Simulation summary

Calculations on neutral Ta_{Ti} in TiSiTaC3 (Imm2) (30-atom cell) with PBE yield a density of states within about 0.4 eV of the Fermi energy of 0.382 states/eV per atom. Calculations on B substituting for C in Hf3CN2 (P-3m1) (1 in 4) with LDA yield a density of states within about 0.4 eV of the Fermi energy of 0.255 states/eV per atom. With LDA, we obtain for C_{B} in AlB2-type niobium diboride (under +1.2% of biaxial strain in the (0001) plane, 12.5% C) a density of states within about 0.4 eV of the Fermi energy of 0.367 states/eV per atom. Calculations on In2GaSb3 (P3m1) with r2SCAN yield a density of states within about 0.4 eV of the Fermi energy of 0.055 states/eV per atom. With PBE, we obtain for Ru2Br3I3 (Amm2) a density of states within about 0.4 eV of the Fermi energy of 0.657 states/eV per atom. Calculations on a neutral Ni vacancy (site 1 of 5) in PdNi7Ge4Si4 (Pm) (32-atom cell) with PBEsol yield a density of states within about 0.4 eV of the Fermi energy of 0.306 states/eV per atom. Calculations on Zr_{In} in InGaScSb3 (I4mm) (1 in 5) with r2SCAN yield a density of states within about 0.4 eV of the Fermi energy of 0.346 states/eV per atom. Calculations on neutral Vac_{Sb} in Ag3Sb (Pmm2) (32-atom cell) with revTPSS yield a density of states within about 0.4 eV of the Fermi energy of 0.326 states/eV per atom.